We ran r2SCAN+rVV10 on I41/amd Sn(100) on P21/c MoO2(010), fit 3 and found that its ideal work of separation is 0.826 J/m², its shortest film–substrate distance is 2.16 Å and its contact potential difference V_CPD is -1.95 eV.
We ran r2SCAN+rVV10 on tetragonal HfH2(101) grown on tetragonal AgYTe2(100) (remark: this method failed a lab check: work of separation) and found that its ideal work of separation is 1.06 J/m².
We ran r2SCAN+rVV10 on tetragonal NbP(103) grown on cubic RbF(100) (remark: this method failed a lab check: work of separation) and found that its ideal work of separation is 0.460 J/m².
We ran r2SCAN+rVV10 on tetragonal MoSi2(110) grown on fcc Cu(111), lattice match 3 and found that its ideal work of separation is 3.25 J/m², its shortest film–substrate distance is 2.32 Å and its contact potential difference V_CPD is -0.749 eV.
We ran r2SCAN+rVV10 on orthorhombic Ni3B(010) grown on rhombohedral Ba3Nb2O8(0001) (remark: this method failed a lab check: work of separation) and found that its ideal work of separation is 1.22 J/m².
We ran r2SCAN+rVV10 on cubic Cu3TaS4(110) grown on cubic Si(110), lattice match 2 and found that its ideal work of separation is 1.16 J/m², its shortest film–substrate distance is 2.23 Å and its interfacial dipole is -0.688 eV.
We ran r2SCAN+rVV10 on tetragonal BaCu2O2(001) grown on c-BN(100) and found that its ideal work of separation is 2.38 J/m², its shortest film–substrate distance is 1.39 Å and its interfacial dipole is -2.36 eV.
When cubic InP(110) grown on cubic TiPtSn(110) is calculated with r2SCAN+rVV10, the ideal work of separation is 2.37 J/m², the shortest film–substrate distance is 2.55 Å and the interfacial dipole is -0.233 eV.